crystal	case	theory	remark	result
bare wurtzite ZnO(10-10) surface	intact adsorbed MoO2Cl2, adsorption density 0.75 nm⁻²	r2SCAN on r2SCAN+rVV10 geometries	partly dissociated, with a bond stretched by over 18%; at best metastable, as a reacted form is lower	adsorption-induced vacuum level shift ΔE_vac (relative to the surface without adsorbate) 0.50 eV
Hf diffusing along the Cu(111)/TiN(111) CSL interface (Ti termination)	domain-matched at 4:3 surface unit cells, 30° twist, TiN carrying strains of -2.4% and -2.4%	r2SCAN meta-GGA	this method missed its lab check; an idealized interface	solute segregation energy from the preferred site in bulk copper (negative for binding) -0.05 eV
PtF6 (g) + 3 HCOOH (g) = Pt (s) + 3 CO2 (g) + 6 HF (g)	-	ωB97M-V with measured sublimation enthalpies	this method missed its lab check	heat of reaction at 298 K (ΔH) -11.50 eV
an O vacancy holding one H in amorphous In-Mg oxide (In:Mg = 5:1)	6 sampled sites that can trap electrons, Fermi level at the conduction band minimum	HSE06 hybrid DFT	a learned potential made the glass; not checked against measurements	proportion of sites with a stable charge of +1 100 %